DFT results

rhombohedral KLu2FeO6 in R-3 by r2SCAN -> elastic stiffness constant C44 38.80 GPa, maximum spin magnetic moment on a single atom 2.423 μ_B, Hill-averaged Poisson ratio 0.263, polycrystalline longitudinal elastic wave velocity v_l 4.786 km/s, aggregate shear-wave velocity V_S 2.715 km/s, θ_D from elastic constants 376.0 K
Cd2HgZnTe4 in P-4m2 by PET-MAD-S 1.6 (machine-learned potential) -> elastic stiffness constant C44 21.36 GPa, Hill-averaged Poisson ratio 0.333, polycrystalline longitudinal elastic wave velocity v_l 3.132 km/s, aggregate shear-wave velocity V_S 1.569 km/s, θ_D from elastic constants 162.5 K